Calculated properties

B at the coincidence interface of Cu(111) with Ta-terminated WC-type TaN(0001), one solute atom per 0.66 nm², matched at 4:3 surface cells, rotated by 30°, TaN strained by -0.6% and -0.6%
functional: RPBE
remark: not checked against measurements; an idealized interface, with no sites tried inside the TaN
minimum segregation energy over all sites, relative to an interstitial site in bulk Cu (negative if bound): -1.42 eV

aqueous [Ca(C10H12N2O8)(H2O)2]²⁻, dodecahedral, singlet, ligand bound by 2 amine N and 4 carboxyl O; ligand, in any protonation state: ethylenediaminetetraacetate
functional: B3LYP-D4/C-PCM with 12 explicit outer waters
average bond distance between Ca and the carboxyl O of the ligand: 2.399 angstrom
average Ca–N(amine) bond length: 2.654 angstrom
average Ca–O distance to the coordinated water molecules: 2.513 angstrom
number of H-bonds donated to outer-shell waters: 4
number of hydrogen bonds accepted from outer-sphere water molecules: 11

reaction AlH(CH3)2Cl* + RuCl3* → Al(CH3)2Cl* + RuHCl3* on the Al/Ru-terminated RuAl(110) surface
functional: harmonic transition-state theory on optB88-vdW//rev-vdW-DF2
remark: the same calculation in rev-vdW-DF2 missed its lab check on barriers; an earlier saddle may be higher
log10(kf/s⁻¹) at 200 °C, per site at unit coverages: 13.0
log10(kf/s⁻¹) at 300 °C, per site at unit coverages: 13.1
log10(kf/s⁻¹) at 400 °C, per site at unit coverages: 12.9
log10 kb (s⁻¹ per site, unit coverages) at 300 °C: 6.7

beta-Ga2O3, complex of sulfur incorporated on the oxygen sublattice and beryllium incorporated on the gallium sublattice, defect charge +1, Ga site with CN = 4 and O site with CN = 3, C1 point symmetry
functional: PBEsol at r²SCAN's lattice
average distance between the defect Be atom and 3 neighboring O atoms: 1.624 angstrom
S–O bond length at the defect: 1.714 angstrom

amorphous In-Ga-Zn-O (In:Ga:Zn = 2:3:1), O atom (bonded to 2 In and 1 Ga; to 3 In and 1 Ga without the defect; 2.07 Å from the defect) at an O vacancy (charge +2; the missing O was bonded to 3 In and 1 Ga; nearest metals In at 2.4 Å, In at 2.4 Å, In at 2.5 Å, Ga at 2.6 Å and Ga at 2.6 Å)
functional: DFT-r2SCAN
remark: such values missed their lab check; a learned potential made the glass; includes a lasting rearrangement of the glass
¹⁷O quadrupolar coupling constant C_Q: 5.08 MHz
quadrupolar asymmetry: 0.39

w-AlN, platinum incorporated on the aluminum sublattice, charge +1, spin 1, about C3v symmetry, nucleus: Al with 4 N at 1.88 to 1.94 Å, 3.22 Å from the atom with the most spin, mean of 3 alike
functional: PBEsol on HSE06 geometries
²⁷Al quadrupolar coupling constant: 3.65 MHz
Voronoi spin population of the atom: 0.005 electrons

β-Si3N4(0001) with 6.0 OH/nm² and 6.0 NH/nm², band of the O-H stretch of hydrogen-bonded OH bonded to Si (4 modes per cell) at the reacting site before the step O-H* + Hf(NMe2)4 → O-Hf(NMe2)3* + HNMe2, 1.5 nm² per periodic cell
functional: r²SCAN+rVV10
mean length of the bonds involved in the stretch: 0.971 angstrom
Cartesian interatomic force constant along the bond: 44.1 eV/Å²
H···N hydrogen bond distance: 2.00 angstrom

clean monoclinic ZrO2(-111) surface, O atom (bonded to C, and to Zr of the surface; O-C 1.27 Å, O-surface Zr 2.22 Å) of intact adsorbed dicobalt hexacarbonyl tert-butylacetylene, surface coverage 0.75 nm⁻²
functional: r²SCAN on r²SCAN+rVV10 geometries
remark: at best metastable, as a reacted form is lower
net Bader charge of the oxygen atom in the ground state: -1.24 e
O Bader charge (core-hole state, incl. hole charge): -0.74 e
gain in QTAIM electron population of the adsorbate due to the core hole (exaggerates the charge transfer): 0.26

ferroelectric Pca2_1 Hf0.5Zr0.5O2(001) film sandwiched between Ti-terminated TiN(111) electrodes under short-circuit conditions, 8 cation planes thick, ordered alloy, rock-salt TiN strained to fit the film, abrupt single-domain model, polarization counted from cubic fluorite, with La in place of all the outermost cations and 1/2 O removed for each outermost cation at its top interface, polarized toward the top interface, planes counted from the interface that the polarization points away from
functional: r²SCAN+rVV10
remark: not checked against measurements
average atoms-in-molecules (AIM) charge per cation in cation layer 1: 2.21 e
average atoms-in-molecules (AIM) charge per cation in cation layer 2: 2.67 e
average atoms-in-molecules (AIM) charge per cation in cation layer 3: 2.67 e
average atoms-in-molecules (AIM) charge per cation in cation layer 4: 2.67 e
average atoms-in-molecules (AIM) charge per cation in cation layer 5: 2.67 e
average atoms-in-molecules (AIM) charge per cation in cation layer 6: 2.67 e

*C2H5 + *O → *C2H4 + *OH on Ir(100)
functional: optB88-vdW//rev-vdW-DF2
remark: the same calculation in rev-vdW-DF2 missed its lab check; a lower path, on which other bonds change too, may exist
barrier height from the separately adsorbed reactants: 0.82 eV

reaction ZrCp2Cl2* + SiCl3* → ZrCp2Cl* + SiCl4* on Si-terminated ZrSi2(021) (axes c < a < b)
functional: RPBE//rev-vdW-DF2
barrier height from the separately adsorbed reactants: 1.45 eV

single F-for-O substitution in an amorphous oxide with cation composition In:Ga:Zn = 1:1:2, on a threefold-coordinated O site with Ga (1.84, 1.88 Å) and Zn (1.97 Å) neighbors in the pristine host
functional: DD-PBE0
remark: a learned potential made the glass; not checked against measurements; one site in one model; includes a lasting rearrangement of the glass
Fermi level, counted upwards from the conduction band minimum, at which the ion takes two electrons and parts into a neutral O vacancy and a distant ion (charge +1): 0.19 eV

hydroxylated monoclinic HfO2(001), with 7.6 bridging OH per nm², then modified (added HF: 0.9 per nm²), recoil ejection of HfF from the surface, recoil group: whole HfF, direction: outward normal, Hf-O bonds to surface: 6, depth of group's Hf below highest atom: 1.90 Å, cell: 1.06 nm², temperature: 0 K
functional: r²SCAN molecular dynamics
remark: not checked against measurements; it probably comes clear as an ion, and the cost of making it neutral is counted; may be off, as the trajectory didn't conserve energy well
estimated final outward KE of escaped HfFO(OH)2 following a recoil of 18.02 eV: 0.49 eV

gaseous ZrH4, name: zirconium tetrahydride
functional: CCSD(T)//ωB97X-D3(BJ)
adiabatic EA: 0.94 eV

bimolecular gas-phase exchange WHCl5 + BH3 → WH2Cl4 + BH2Cl
functional: ωB97M-V//ωB97X-D3(BJ) (ωB97X-V for some structures)
remark: not checked against measurements
ΔHTS (298 K, singlet, step 2 of 2, vs. separated reactants): -68.0 kJ mol⁻¹

hafnon (HfSiO4), copper incorporated on the hafnium sublattice, charge -1, spin 1, about C2v symmetry, nucleus: O with 1 Si at 1.63 Å and 2 Hf at 2.13 to 2.29 Å, 4.44 Å from the atom with the most spin, mean of 2 alike
functional: PBEsol on HSE06 geometries
¹⁷O hyperfine coupling (Axx + Ayy + Azz)/3: -1.83 MHz
A_dip(¹⁷O) (A∥ = A_iso + 2A_dip): -1.87 MHz
¹⁷O quadrupole coupling constant: -2.81 MHz
Voronoi spin population of the atom: 0.022 electrons